Computed values

Within r²SCAN, tetragonal Al$_5$RhSc in P4/mmm is found to have a density of states at the Fermi level of 0.30 per eV per atom.
Within r²SCAN, RuPd2Pt2 in R-3m is found to have a density of states at the Fermi level of 1.45 per eV per atom.